Computed values

We ran harmonic transition-state theory on optB88-vdW//rev-vdW-DF2 on the reaction MeCpH* → (MeCp)* + H* on Rh(211) (MeCpH: 1-methylcyclopentadiene) (remark: the same calculation in rev-vdW-DF2 missed its lab check on barriers) and found that its log10 k_fwd (s⁻¹) at 200 °C is 6.5, its log10 k_fwd (s⁻¹) at 300 °C is 7.6, its log10 k_fwd (s⁻¹) at 400 °C is 8.5, its log10 of the backward rate constant in site⁻¹ s⁻¹ at 300 °C and unit coverages is 4.5 and its log10 of the reactive sticking coefficient at 300 °C is 0.0.